indium gallium oxide (amorphous, 1 In per 1 Ga), Ga atom (with a share of the trapped electrons; neighbours O at 1.85, 1.87 and 1.94 Å; nearest metal Ga at 2.45 Å; 1.4 Å from the defect) at an O vacancy (charge 0; the missing O was bonded to 3 Ga; nearest metals Ga at 1.4 Å, Ga at 1.9 Å, Ga at 2.3 Å, In at 3.4 Å and Ga at 3.7 Å)
functional: HSE06 ΔSCF on r2SCAN geometries
remark: not checked against measurements; a learned potential made the glass
gallium 2p core-level binding energy minus its mean value in the film without defects: -0.84 eV